Simulation summary

| Formula | Symmetry | Case | Method | Remark | Result | experimental value |
|---|---|---|---|---|---|---|
| triclinic lead oxalate | P-1, no. 2 | free-standing 2D crystal, layer number N = 1 | HSE06@PBE | - | computed smallest direct gap 4.596 eV | - |
| PtIn2 | Fm-3m | (111) surface, 18.7 Å film | PBE | - | surface energy 0.72 J/m² | - |
| (001)-oriented pyrite-type nickel disulfide surface | Pa-3, no. 205 | 8.3 Å thick film | PET-OMat-S (machine-learned potential) | - | surface energy 0.23 J/m² | - |
| rock-salt CaO | Fm-3m | (110) surface, 13.3 Å film | vdW-DF | - | ionization potential 3.27 eV | - |
| (10-10)-oriented trigonal ordered In0.5Al0.5As surface | P-3m1, no. 164 | 13.3 Å thick film | r2SCAN+D4 | - | work function 5.25 eV | - |
| (100)-oriented tetragonal Al2As3Ga surface | I-4m2, no. 119 | 4.0 Å thick film | r2SCAN+D3(BJ) | - | ionization potential 5.77 eV | - |
| HfMoCN | P3m1 | Ti substituting for Hf, 1 in 9 | r2SCAN+SOC | doubtful: it includes the strain energy of another functional's geometry | substitution energy -0.26 eV | - |
| rock salt barium sulfide | - | La at the Ba position (La(Ba)), doped with 6.25% lanthanum | HSE06 | - | computed widest gap near the Fermi level 2.695 eV; net spin moment of the cell 1 μB; largest spin moment on one atom 0.038 μB | undoped BaS (Fm-3m): band gap = 4.0 eV |
| MoAlB MAB phase | Cmcm | - | vdW-DF | - | density of states within about 0.2 eV of the Fermi level 0.227 states/eV per atom | - |
| GaAlS3 | C2/m | (010) surface, 5.4 Å film | PBEsol | doubtful: the cells may differ in a second way, such as a distortion that only some of them made, so their differences needn't come from the stated change | surface energy 0.26 J/m² | - |
| WV2MoO10 | P-4 | - | PBEsol | - | largest spin moment on one atom 0.582 μB | - |
| (11-20)-oriented wurtzite tin carbide surface | - | 5.3 Å thick hydrogen-passivated film | PBEsol | - | ionization potential 5.00 eV | - |
| rhombohedral GeN4Si2 | R3m, no. 160 | Al at the Ge position (Al(Ge)) (4-fold site), site fraction 1/4 | LDA | - | substitution energy -0.61 eV | - |
| monoclinic ordered Sr0.6Ca0.4O | C2/m, no. 12 | - | LDA | - | lattice constant a 11.57 Å; lattice constant b 3.494 Å; lattice constant c 8.583 Å | - |
| (100)-oriented tetragonal hafnia surface | P42/nmc, no. 137 | 5.3 Å thick film | HSE06@PBE | - | computed band gap 4.16 eV | bulk HfO2 (phase not stated): band gap = 5.65 eV (300 K) |
| monoclinic ordered Cd0.6Hg0.2Zn0.2Te | Cm, no. 8 | - | HSE06@PBE | - | computed smallest direct gap 1.220 eV | - |
| orthorhombic Cu2MnSn | Cmcm, no. 63 | - | PBEsol | - | density of states within about 0.2 eV of the Fermi level 0.499 states/eV per atom; spin polarisation near the Fermi level -21.48 %; largest spin moment on one atom 3.219 μB | Cu2MnSn (Heusler, Fm-3m): ordered moment = 4.1 μB (for Mn) |
| (010)-oriented monoclinic GeN2OSi surface | Cc, no. 9 | 5.6 Å thick film | PBEsol | - | mean distance to the nearest neighbour 1.676 Å; distance between the film's outermost nuclei 4.344 Å; shortest distance between two atoms 1.624 Å | - |
| (101)-oriented tetragonal CoNiSi4 surface | P4/mmm, no. 123 | 6.2 Å thick film | revPBE | - | work function 4.90 eV | - |
| monoclinic MgO6Zn5 | Cm, no. 8 | N at the O position (N(O)) (site 5 of 6), doped with 8.33% nitrogen | PBE | - | lattice constant a 17.08 Å; lattice constant b 3.285 Å; lattice constant c 5.283 Å; mean distance from the doped site to its 4 nearest neighbours 1.964 Å; change in volume per atom -0.094 % | - |
| PtGe2 | Pnnm | (100) surface, 5.8 Å film | PBE | - | density of states within about 0.2 eV of the Fermi level 0.592 states/eV per atom | - |
| trigonal AlGa2P2Sb | P3m1, no. 156 | neutral Sb vacancy (V(Sb)), supercell size: 24 atoms | PBEsol | doubtful | net spin moment of the cell 0.345 μB; largest spin moment on one atom 0.040 μB | - |
| WMoSi4 | Cmme | (110) surface, 5.9 Å film | rSCAN | - | density of states within about 0.2 eV of the Fermi level 0.517 states/eV per atom | - |
| (010)-oriented orthorhombic AsGaIn2P2 surface | Imm2, no. 44 | 18.3 Å thick film | HSE06@PBE | - | ionization potential 5.34 eV | - |